First-principles data

Compound & Space group & Theory & Computed band gap in the presence of spin-orbit coupling [eV] \\
\hline
Zn4AuCu & C2/m & r2SCAN & 0.00 \\
AlGa4Au3La2 & P-4m2 & r2SCAN & 0.00 \\